With PBE, we obtain for Cd3CoSe2S2 (Amm2) a mean bond length at the Se site for 4-fold coordination of 2.609 Å.

With PBEsol, we obtain for Cd2Zn2SeS3 (Fmm2) a mean bond length at the Se site for 4-fold coordination of 2.527 Å.

With LDA, we obtain for MgCd4ZnSe5S (Pm) a mean bond length at the Se site for 4-fold coordination of 2.563 Å and a mean bond length at the S site for 4-fold coordination of 2.481 Å.

Calculations on MgCdZn2Se4 (Cm) with PBEsol yield a mean bond length at the Se site for 4-fold coordination of 2.522 Å.

Calculations on Cd3ZnSe3S (Pm) with PBE yield a mean bond length at the Se site for 4-fold coordination of 2.629 Å and a mean bond length at the S site for 4-fold coordination of 2.530 Å.

Calculations on Cd4S2TeSe (Pm) with r²SCAN yield a mean bond length at the Se site for 4-fold coordination of 2.666 Å and a mean bond length at the Te site for 4-fold coordination of 2.804 Å.

With LDA, we obtain for ZnCd3Te2Se2 (Cmm2) a mean bond length at the Se site for 4-fold coordination of 2.582 Å.

With PBEsol, we obtain for TiSn3S4Te2Se2 (Cm) a mean bond length at the Se site for 4-fold coordination of 2.850 Å.

With r²SCAN, we obtain for MgCd4HgSe4S2 (Cm) a mean bond length at the Se site for 4-fold coordination of 2.635 Å and a mean bond length at the S site for 4-fold coordination of 2.564 Å.

Calculations on Cu3NbSe2S2 (Cmm2) with PBE yield a mean bond length at the Se site for 4-fold coordination of 2.486 Å.

With PBEsol, we obtain for Hg4S2TeSe (Pm) a mean bond length at the Se site for 4-fold coordination of 2.671 Å and a mean bond length at the Te site for 4-fold coordination of 2.783 Å.